| Compound | Space group | Functional | Theoretical smallest direct gap [eV] |
|---|---|---|---|
| monoclinic SnZnLi₂SeTe₃ | #8 | optB88-vdW | 0.499 |
| triclinic AlTlCu₂SeS₃ | #1 | HISS | 1.762 |
| tetragonal ScBa₂O₃F | #129 | vdW-DF-C09 | 3.912 |
| monoclinic BeMg₂S₃ | #9 | DFT-HSE06 | 4.631 |